Calculated properties

When 2H-AgNiO2 in P63/mmc is calculated with r2SCAN+rVV10, the spin polarization near the Fermi level is 99.53 %.
We ran hybrid DFT (HSE06) on the (110) face of Zr-Ti-Nb compound ZrTi2Nb6 in C2/m, no. 12 (8.3 Å film) and found that its density of states within about 0.2 eV of the Fermi energy is 0.875 states/eV per atom.
When Nb12Cu3Pb in Fm-3 is calculated with HSEsol, the density of states within about 0.4 eV of the Fermi energy is 1.006 states/eV per atom.
We ran hybrid DFT (HSE06) on the (110) surface of Rb2TeSe2 in Cmc21 (12.7 Å film) and found that its mean NN distance is 2.932 angstrom, its z_max − z_min of the slab's atomic positions is 12.28 angstrom and its minimum distance between any two atoms is 2.522 angstrom.
When fcc palladium is calculated with AM05, the density of states within about 0.4 eV of the Fermi energy is 1.810 states/eV per atom.
When Hf3N (hafnium nitride) in R-3c, no. 167 is calculated with r2SCAN+SOC, the density of states within about 0.4 eV of the Fermi energy is 0.596 states/eV per atom.
We ran BEEF-vdW on the (100) face of U-Rh-In compound U2Rh2In in P4/mbm, no. 127 (7.5 Å film) (remark: doubtful: it includes the strain energy of another functional's geometry) and found that its surface energy is 1.50 J m-2.
We ran DFT (r2SCAN) on a neutral Ti vacancy in Ti2VO6 in P42/mnm (36-atom cell) and found that its M_tot per cell is 0.000 μ_B and its maximum local spin moment is 0.000 μ_B.
We ran r2SCAN+D3(BJ)-ATM on substitutional vanadium on the Cd site (site 4 of 4) in Cd4HgSeTe4 in Cm, no. 8 (1 in 12) (remark: doubtful: the moment doesn't fit the electron count, so bands are partly filled on this k-mesh) and found that its M_tot per cell is 2.83 μ_B and its maximum local spin moment is 2.568 μ_B.
When a neutral H interstitial (H_i) in Ca-Sc-Pd compound CaSc2Pd2 in P4/mbm, no. 127 (30-atom cell, from the pure elements) is calculated with MACE-MPA-0 (machine-learned potential), the defect formation enthalpy ΔH_f is -0.78 eV.
We ran DFT (r2SCAN) on Re substituting for Sn in SnCu2Te3 in Cm (1 in 5) and found that its density of states within about 0.4 eV of the Fermi energy is 0.202 states/eV per atom.
When the Ge3C (11-20) surface in R-3m, no. 166 (9.1 Å film) is calculated with DFT (r2SCAN), the density of states within about 0.2 eV of the Fermi energy is 0.312 states/eV per atom.